According to PBEsol, Cu<sub>2</sub>GaAlO<sub>4</sub> [Pnnm] has a lattice parameter a of 5.054 angstrom, a lattice parameter b of 11.36 angstrom, a unit cell dimension c of 2.910 angstrom, a D<sub>calc</sub> of 5.723 g/cm^3, a mean distance to the closest neighbouring atom of 1.874 angstrom and a minimum first-shell distance around Ga of 1.978 angstrom.